Ru (0001), bare, reaction Hf(MeCp)2Me2 → HfC7H10* + C6H7* + CH3* (in which further bonds part too; Hf(MeCp)2Me2 = dimethylbis(methylcyclopentadienyl)hafnium), supercell area 1.57 nm², p_gas = 10 Pa; transition-state theory on r2SCAN+rVV10 (remark: this method missed its lab check on sticking probabilities; a higher saddle may lie on the way; a lower path may exist; other bonds change too; the saddle may be that of another motion); log10 of the reverse rate constant in s⁻¹ (250 °C) -1.2; log10 of the reaction probability per collision (250 °C) 0.0
amorphous Si3N4 surface with 4.3 NH2 nm⁻² and 4.3 NH nm⁻², reaction APTES → SiC9H23NO3* (in which the surface's N-Si bond parts; APTES = (3-aminopropyl)triethoxysilane), supercell area 1.16 nm², p_gas = 10 Pa; transition-state theory on optB88-vdW//r2SCAN+rVV10 (remark: r2SCAN+rVV10 missed its lab check on sticking probabilities; its edge-sharing tetrahedra may be unusually reactive; one patch of a glass that a learned potential made; other bonds change too; the slab has a lower form); log10 of the reverse rate constant in s⁻¹ (250 °C) -2.8
bare W(110), reaction Hf(NMe2)4 → C8H23HfN4* + H* (by C-H scission; Hf(NMe2)4 = tetrakis(dimethylamido)hafnium) at a full inhibitor layer of (tert-butyl)(dimethylamino)dimethylsilane (bound by SiMe2(tBu)(NMe2) → SiC8H20N* + ½ H2; 2.0 per nm²), 1.48 nm² cell, gas at 10 Pa; transition-state theory on r2SCAN+rVV10 (remark: not checked against measurements; a product has no bond to the surface, and might desorb; the inhibitors move aside, over an unknown barrier; with estimated vibrations); log10 of the reverse rate constant in s⁻¹ (250 °C) 7.2
bare TiN(100) surface, reaction Mo(cht)(CO)3 → Mo(cht)(CO)2* + CO* (and then CO leaves to the gas; Mo(cht)(CO)3 = tricarbonyl(cycloheptatriene)molybdenum) at a full inhibitor layer of ethanol (bound by EtOH → C2H5O* + ½ H2; 6.7 per nm²), supercell area 1.78 nm², p_gas = 10 Pa; transition-state theory on r2SCAN+rVV10 (remark: not checked against measurements; a higher saddle may lie on the way; from a constrained structure, not a true saddle; with estimated vibrations); log10 of the reverse rate constant in s⁻¹ (250 °C) 6.2; log10 of the reaction probability per collision (250 °C) -24.9
Cu (111), bare, reaction Mo(PhEt)2 → Mo(PhEt)* + PhEt* (Mo(PhEt)2 = bis(ethylbenzene)molybdenum), supercell area 1.48 nm², p_gas = 10 Pa; transition-state theory on r2SCAN+rVV10 (remark: this method missed its lab check on sticking probabilities; a structure isn't fully relaxed; the path was followed in a higher electronic state; the saddle covers only part of the step); log10 of the reverse rate constant in s⁻¹ (250 °C) -1.6
Mo (110), bare, reaction MoO2Cl2 → MoO2Cl* + Cl* at a full inhibitor layer of iodoethane (bound by EtI → C2H5* + I*; 2.6 per nm²), supercell area 1.54 nm², p_gas = 10 Pa; transition-state theory on r2SCAN+rVV10 (remark: not checked against measurements; a higher saddle may lie on the way; from a constrained structure, not a true saddle; the inhibitors move aside, over an unknown barrier; with estimated vibrations); log10 of the reverse rate constant in s⁻¹ (400 °C) 8.5; log10 of the reaction probability per collision (400 °C) 0.0
hydroxylated hexagonal La2O3(0001), with 10.0 OH per nm², reaction MoCl5 → MoCl4* + Cl* at a full inhibitor layer of aniline (bound by aniline + OH* → C6H6N* + H2O; 3.3 per nm²), less one molecule per cell,, 1.20 nm² cell, gas at 10 Pa; transition-state theory on rev-vdW-DF2//r2SCAN+rVV10 (remark: not checked against measurements; a product has no bond to the surface, and might desorb; a surface atom is drawn up, over an unknown barrier; from a constrained structure, not a true saddle; other bonds change too; the slab has a lower form; the surface has many forms, and lower ones may exist; with estimated vibrations); log10 of the reverse rate constant in s⁻¹ (400 °C) 7.0
bare amorphous HfO2, reaction Hf(NMe2)4 → Hf(NMe2)3* + NMe2* (Hf(NMe2)4 = tetrakis(dimethylamido)hafnium) at a full inhibitor layer of aniline (bound by aniline → C6H6N* + H*; 1.7 per nm²), less one molecule per cell,, 1.19 nm² cell, gas at 10 Pa; transition-state theory on rev-vdW-DF2//r2SCAN+rVV10 (remark: not checked against measurements; from a constrained structure, not a true saddle; one patch of a glass that a learned potential made; other bonds change too; the constraint may raise the top; the reference layer relaxed to a lower form; with estimated vibrations); log10 of the reverse rate constant in s⁻¹ (250 °C) -5.2
Si(100)-(2×1):H with one H per dimer atom, reaction Si-H* + MoOCl4 → Si-Cl* + MoHOCl3, supercell area 1.18 nm², p_gas = 10 Pa; transition-state theory on optB88-vdW//r2SCAN+rVV10 (remark: r2SCAN+rVV10 missed its lab check on sticking probabilities); log10 of the reverse rate constant in s⁻¹ (250 °C) 6.4; log10 of the reaction probability per collision (250 °C) -4.8
native oxide of Co metal (wurtzite CoO(0001) model, 5.7 bridging OH groups per nm²), reaction O-H* + MoO2Cl2 → O-MoO2Cl* + HCl at a full inhibitor layer of butylphosphonic acid (bound by BuPO3H2 → PC4H10O3* + H*; 2.8 per nm²), supercell area 1.40 nm², p_gas = 10 Pa; transition-state theory on rev-vdW-DF2//r2SCAN+rVV10 (remark: not checked against measurements; an unconfirmed saddle; its electronic state is in doubt; other bonds change too; this method nearly closes the oxide's gap; with estimated vibrations); log10 of the reverse rate constant in s⁻¹ (400 °C) 8.5